Simulation summary

* Bi1 F6 V1 (space group R$\bar{3}$): DFT-HSE06 maximum atom-resolved spin moment 1.869 μ_B
* HfSnPt2S8 (space group P2/m), -2% biaxial strain in the (001) plane: TM (remark: doubtful: the gap is so narrow that the bands may be crossed or inverted) calculated electronic band gap 0.1 eV
* Br1 F2 Na1 (space group R$\bar{3}$m): rMS-RPBEl strong-absorption onset (α = 10 μm⁻¹) 5.267 eV, reflectance at 589 nm 5.515 %, refractive index at a wavelength of 589 nm 1.614, optical constant k at λ = 589 nm 0.000, refractive index at a wavelength of 193 nm 0.859, optical constant k at λ = 193 nm 2.156
* SrMnAl6 (space group P4/mmm): DFT-HSE06 total magnetic moment per atom 0.4 μB per atom
* Hf3FeRh2 (space group P4/mmm): PBEsol+DMFT max. long-lived d moment (PM state) 0.400 μ_B, largest instantaneous d-shell magnetic moment 1.712 μ_B, quasiparticle mass renormalization 1.261
* C10H7Br2NO3S (space group P-1): PBEsol+D3(BJ) calculated electronic band gap 2.7 eV
* ordered PbSe$_{0.5}$S$_{0.5}$ (space group P4/mmm), (001)-plane biaxial strain: +1.5%, cell clamped out of plane: DFT (LDA) E(ε) − E(0) 5.856 meV atom⁻¹, average in-plane stress (σ$_{xx}$ + σ$_{yy}$)/2 (tensile > 0) 2.315 GPa
* ordered Mg$_{0.5}$Cd$_{0.25}$Zn$_{0.25}$Se (space group Cm): PET-MAD-S 1.6 (machine-learned potential) (remark: without LO-TO splitting) highest optical phonon frequency at Γ 306 cm^-1
* Nb3Si2 (space group P4/mbm): DFT-HSE06 D(E) averaged from about 0.2 eV below to about 0.2 eV above E$_{F}$ 0.463 states/eV per atom
* Al5N3As2 (space group C2): DFT-HSE06 electron band mass 0.29 m₀
* Co1 Li1 O6 Si2 (space group R3): CHGNet 0.3.0 (machine-learned potential) lowest zone-centre optic mode frequency (negative when imaginary) 254.6 cm^-1
* Ag1 Se8 Ti6 (space group R$\bar{3}$): DFT-r2SCAN C33 117.1 GPa, C44 6.24 GPa, ν$_{VRH}$ 0.422, polycrystalline longitudinal sound velocity 3.606 km s⁻¹, polycrystalline shear wave velocity 1.328 km s⁻¹, elastic Debye temperature θ$_{D}$ 160.2 K
* Co4 Ir3 Ru1 (space group C2/m), spiral magnetic structure, 120° turn angle: DFT-PBEsol maximum atom-resolved spin moment 0.562 μ_B, D(E) averaged from about 0.4 eV below to about 0.4 eV above E$_{F}$ 1.636 states/eV per atom
* CrB-type YSi (space group Cmcm): DFT-HSE06 D(E) averaged from about 0.2 eV below to about 0.2 eV above E$_{F}$ 0.397 states/eV per atom, mean Fermi velocity ⟨v$_{F}$⟩ 5.938 10⁵ m/s
* S1 Sn1 Te1 (space group R$\bar{3}$m): r²SCAN+rVV10 D(E) averaged from about 0.2 eV below to about 0.2 eV above E$_{F}$ 0.345 states/eV per atom
* Co1 Ni4 (space group I4/m): HSE12 calculated electronic band gap 0.0 eV
* Ca2 Cu3 Zn1 (space group R$\bar{3}$m): DFT-PBEsol heat of formation -0.1 eV atom⁻¹
* Ir3 Pd2 (space group I4/mmm): PET-OMat-S (machine-learned potential) lowest zone-centre optic mode frequency (negative when imaginary) 69.76 cm^-1
* La1 P1 S1 Zn1 (space group R$\bar{3}$m): PET-MAD-S 1.6 (machine-learned potential) G$_{VRH}$ 17.54 GPa, VRH Young's modulus 47.16 GPa, C11 90.67 GPa, C12 45.91 GPa, C13 46.95 GPa, C33 44.96 GPa
* Fe5 Ga2 Si1 (space group I4/mmm), under biaxial strain of +0.75% in the (001) plane: DFT-r2SCAN D(E) averaged from about 0.2 eV below to about 0.2 eV above E$_{F}$ 0.963 states/eV per atom, DOS spin polarization near E$_{F}$ -51.20 %, maximum atom-resolved spin moment 2.564 μ_B
* WRu5Si4 (space group P4/mmm): r²SCAN+rVV10 (remark: doubtful) D(E) averaged from about 0.2 eV below to about 0.2 eV above E$_{F}$ 0.219 states/eV per atom
* Hf3ZrO8 (space group I-42m): DFT-PBEsol (remark: without LO-TO splitting) highest optical phonon frequency at Γ 699 cm^-1
* C$_{7}$H$_{8}$N$_{4}$S (space group P2$_{1}$), P = 1 GPa: RS-DDH calculated E$_{g}$^dir 5.022 eV
* D022 Pd$_{3}$In, +3% [100] uniaxial strain: TPSS D(E) averaged from about 0.2 eV below to about 0.2 eV above E$_{F}$ 0.391 states/eV per atom, mean Fermi velocity ⟨v$_{F}$⟩ 6.586 10⁵ m/s